Computed values

Mn5VO12 in C2/m by r2SCAN+U+rVV10 -> avg. Bader charge (Mn) 1.99 e, avg. Bader charge (V) 2.22 e, avg. Bader charge (O) -1.01 e
C$_9$H$_7$NS in P2$_1$2$_1$2$_1$, No. 19 by r2SCAN+rVV10 -> avg. Bader charge (C) 0.05 e, avg. Bader charge (H) 0.08 e, avg. Bader charge (N) -1.29 e, avg. Bader charge (S) 0.28 e
Al$_9$Ni$_4$Sc$_{11}$ in Cmmm, No. 65 by r2SCAN -> avg. Bader charge (Sc) 1.39 e, avg. Bader charge (Ni) -1.79 e, avg. Bader charge (Al) -0.91 e
Au$_2$Cu$_2$Pd$_3$ in C2/m, No. 12 by r2SCAN -> avg. Bader charge (Pd) -0.05 e, avg. Bader charge (Cu) 0.34 e, avg. Bader charge (Au) -0.27 e